First-principles data

Be1 Mg3 S2 Se1 Te1 in Cm, #8, +1.6% strain applied along the [010] axis by DFT-r2SCAN => static dielectric constant 7